First-principles data

When Co substituting for Mo at the (211) twin boundary in C11b MoSi2 (most stable site, one solute atom per 0.85 nm²) is calculated with DFT-r2SCAN, the solute-to-nearest-Si distance for the Co solute is 2.40 Å, the solute-to-nearest-Mo distance for the Co solute is 2.99 Å, the net atomic charge of the Co solute (Bader) is -0.29 e, the Hirshfeld magnetic moment of the Co solute is 0.00 μB and the Voronoi volume VV of solute Co is 13.1 Å³.